the reaction CNC(CH2)NC* → CH2CNC* + CN* on Ru(0001) precovered with 3.9 CN per nm², 1.02 nm² cell
functional: harmonic transition-state theory on r2SCAN+rVV10//rev-vdW-DF2
remark: the same calculation in rev-vdW-DF2 missed its lab check on clean surfaces' barriers; the layer rearranges into a higher form than its reference, and a lower one may exist
200 °C forward rate constant, log10(k/s⁻¹): 1.5
300 °C forward rate constant, log10(k/s⁻¹): 3.7
400 °C forward rate constant, log10(k/s⁻¹): 5.2
base-10 logarithm of the per-site reverse rate constant in s⁻¹ at 300 °C and unit coverages: 7.5

the reaction Mo(N(CH3)2)4* + O* → Mo(CH3NCH2)(N(CH3)2)3* + OH* on Mo(110)
functional: harmonic transition-state theory on RPBE//rev-vdW-DF2
log10 of the forward rate coefficient in s⁻¹ per surface site at 200 °C, for unit coverages of the reactants: 0.9
log10 of the forward rate coefficient in s⁻¹ per surface site at 300 °C, for unit coverages of the reactants: 3.1
log10 of the forward rate coefficient in s⁻¹ per surface site at 400 °C, for unit coverages of the reactants: 4.7
base-10 logarithm of the per-site reverse rate constant in s⁻¹ at 300 °C and unit coverages: 2.3